O5 Pb4 S3 (P1, triclinic) was studied in DFT-PBEsol (remark: doubtful: the cell and its end members may not have kept one structure), where its alloy formation enthalpy from the Pbcn parent compounds PbO2 and PbS2 equals 221.5 meV per atom.